First-principles data

Crystal & Case & Functional & Remark & Result \\
\hline
InGaZnO₄ in the amorphous state & O atom (bonded to 1 In, 2 Ga and 1 Zn; 2.47 Å from the defect) at an O vacancy holding one H (charge -1; as H on metal; the missing O was bonded to 1 In, 1 Ga and 1 Zn; nearest metals In at 1.5 Å, Ga at 1.6 Å, Ga at 2.6 Å, Ga at 3.5 Å and Ga at 3.6 Å) & r2SCAN meta-GGA & such values missed their lab check; a learned potential made the glass; the structure isn't a minimum in HSE06; metals trap two of the electrons, and in HSE06 such forms are almost never as stable as charge +1 & ¹⁷O NMR quadrupolar coupling parameter C_Q 1.81 MHz; ηQ 0.85 \\
amorphous In-Ga-Zn-O (In:Ga:Zn = 4:2:3) & O atom (bonded to 1 In, 2 Ga and 1 Zn; 3.46 Å from the defect) at interstitial H (charge -1; as a hydroxyl; nearest metals Zn at 2.5 Å, In at 2.7 Å, In at 2.7 Å, In at 2.9 Å and Ga at 3.1 Å) & LAK on r2SCAN geometries & such values missed their lab check; a learned potential made the glass; it may ionize in a larger cell; metals trap two of the electrons, and in HSE06 such forms are almost never as stable as charge +1; the sign means little, as η is near 1 & ¹⁷O NMR quadrupolar coupling parameter C_Q -1.84 MHz \\
amorphous In-Ga-Zn oxide (In:Ga:Zn = 3:1:1) & O atom (bonded to 2 In, 1 Ga and 1 Zn; 3.92 Å from the defect) at interstitial H (charge -1; as H on metal; nearest metals In at 1.9 Å, In at 1.9 Å, Ga at 2.7 Å, Zn at 3.0 Å and Zn at 3.0 Å) & r2SCAN meta-GGA & such values missed their lab check; a learned potential made the glass; usually not the lowest form at this charge; includes a lasting rearrangement of the glass & ¹⁷O NMR quadrupolar coupling parameter C_Q 2.50 MHz; ηQ 0.76 \\
amorphous In-Zn mixed oxide with a molar In-to-Zn ratio of 5:1 & O atom (bonded to 4 In at 2.12 to 2.36 Å), defect-free quenched configuration #1 & HSE06 on r2SCAN geometries & such values missed their lab check; a learned potential made the glass & ¹⁷O NMR quadrupolar coupling parameter C_Q 3.05 MHz \\
amorphous Ga-Zn mixed oxide with a molar Ga-to-Zn ratio of 2:1 & O atom (bonded to 2 Ga and 1 Zn at 1.82 to 1.95 Å), defect-free quenched configuration #1 & HSE06 on r2SCAN geometries & such values missed their lab check; a learned potential made the glass & ¹⁷O NMR quadrupolar coupling parameter C_Q 4.38 MHz \\
amorphous In-Zn mixed oxide with a molar In-to-Zn ratio of 1:5 & O atom (bonded to 1 In and 3 Zn; 3.86 Å from the defect) at an O vacancy holding two H (charge +2; as one H on metal and a hydroxyl; the missing O was bonded to 3 In; nearest metals In at 2.1 Å, In at 2.2 Å, In at 2.9 Å, Zn at 3.5 Å and In at 3.6 Å) & r2SCAN meta-GGA & such values missed their lab check; a learned potential made the glass & ¹⁷O NMR quadrupolar coupling parameter C_Q 1.51 MHz; ηQ 0.28 \\
Ga₂O₃ in the amorphous state & O atom (bonded to 3 Ga at 1.87 to 1.88 Å), defect-free quenched configuration #4 & r2SCAN with semicore states & such values missed their lab check; a learned potential made the glass & ¹⁷O NMR quadrupolar coupling parameter C_Q 6.24 MHz \\
amorphous In-Zn mixed oxide with a molar In-to-Zn ratio of 1:1 & O atom (bonded to 1 In and 3 Zn; 3.36 Å from the defect) at an O vacancy holding two H (charge +2; as one H on metal and a hydroxyl; the missing O was bonded to 3 In and 1 Zn; nearest metals Zn at 1.9 Å, In at 2.2 Å, In at 2.2 Å, In at 2.7 Å and Zn at 3.3 Å) & HSE06 on r2SCAN geometries & such values missed their lab check; a learned potential made the glass; the structure isn't a minimum in HSE06 & ¹⁷O NMR quadrupolar coupling parameter C_Q 2.48 MHz \\
amorphous In-Ga-Zn-O (In:Ga:Zn = 2:1:1) & O atom (bonded to 3 In and 1 Zn; 2.71 Å from the defect) at interstitial H (charge -1; as a hydroxyl; nearest metals In at 2.6 Å, Zn at 2.6 Å, In at 2.6 Å, In at 2.6 Å and Zn at 2.7 Å) & r2SCAN meta-GGA & such values missed their lab check; a learned potential made the glass; it may ionize in a larger cell; metals trap two of the electrons, and in HSE06 such forms are almost never as stable as charge +1 & ¹⁷O NMR quadrupolar coupling parameter C_Q 2.61 MHz; ηQ 0.73 \\
amorphous In-Zn oxide (In:Zn = 1:3) & O atom (bonded to 4 Zn; 3.26 Å from the defect) at an O vacancy (charge 0; the missing O was bonded to 1 In and 3 Zn; nearest metals Zn at 1.8 Å, Zn at 1.8 Å, Zn at 1.8 Å, In at 2.2 Å and Zn at 3.1 Å) & r2SCAN meta-GGA & such values missed their lab check; a learned potential made the glass; includes a lasting rearrangement of the glass & ¹⁷O NMR quadrupolar coupling parameter C_Q -2.33 MHz; ηQ 0.26 \\
amorphous In-Ga-Zn-O (In:Ga:Zn = 1:2:1) & O atom (bonded to 3 Ga at 1.85 to 2.03 Å), defect-free quenched configuration #1 & HSE06 on r2SCAN geometries & such values missed their lab check; a learned potential made the glass & ¹⁷O NMR quadrupolar coupling parameter C_Q 5.26 MHz \\
amorphous In-Ga-Zn-O (In:Ga:Zn = 1:1:4) & O atom (bonded to 4 Zn; 3.20 Å from the defect) at an O vacancy (charge 0; the missing O was bonded to 1 Ga and 2 Zn; nearest metals Ga at 1.5 Å, Zn at 1.7 Å, Zn at 1.7 Å, Zn at 3.4 Å and Zn at 3.4 Å) & HSE06 on r2SCAN geometries & such values missed their lab check; a learned potential made the glass & ¹⁷O NMR quadrupolar coupling parameter C_Q 4.13 MHz \\
amorphous In-Zn oxide (In:Zn = 2:1) & O atom (bonded to 3 In; 1.96 Å from the defect) at an O vacancy (charge +2; the missing O was bonded to 3 In; nearest metals In at 2.2 Å, In at 2.2 Å, In at 2.8 Å, In at 3.3 Å and In at 3.6 Å) & HSE06 on r2SCAN geometries & such values missed their lab check; a learned potential made the glass; includes a lasting rearrangement of the glass & ¹⁷O NMR quadrupolar coupling parameter C_Q 6.05 MHz \\
amorphous Ga-Zn mixed oxide with a molar Ga-to-Zn ratio of 5:1 & O atom (bonded to 3 Ga at 1.85 to 1.90 Å), defect-free quenched configuration #1 & LAK on r2SCAN geometries & such values missed their lab check; a learned potential made the glass & ¹⁷O NMR quadrupolar coupling parameter C_Q 5.94 MHz \\
amorphous In-Ga-Zn oxide (In:Ga:Zn = 1:3:2) & O atom (neighbours Ga at 1.87 Å (which has 4 O), Ga at 1.89 Å (6 O), In at 2.11 Å (5 O); 2.99 Å from the defect) at an O vacancy holding one H (charge -1; as H on metal; the missing O was bonded to 2 Ga and 1 Zn; nearest metals Zn at 1.9 Å, Ga at 2.0 Å, Ga at 2.7 Å, Ga at 3.2 Å and In at 3.4 Å) & HSE06 on r2SCAN geometries & such values missed their lab check; a learned potential made the glass; metals trap two of the electrons, and in HSE06 such forms are almost never as stable as charge +1 & ¹⁷O NMR quadrupolar coupling parameter C_Q 5.16 MHz; ηQ 0.22 \\
amorphous In-Ga-Zn oxide (In:Ga:Zn = 2:1:2) & O atom (bonded to 1 Ga and 3 Zn; 3.00 Å from the defect) at an O vacancy holding two H (charge +2; as one H on metal and a hydroxyl; the missing O was bonded to 1 In, 1 Ga and 2 Zn; nearest metals Zn at 1.8 Å, Zn at 2.0 Å, Ga at 2.2 Å, In at 2.9 Å and Zn at 3.3 Å) & HSE06 on r2SCAN geometries & such values missed their lab check; a learned potential made the glass & ¹⁷O NMR quadrupolar coupling parameter C_Q 2.59 MHz \\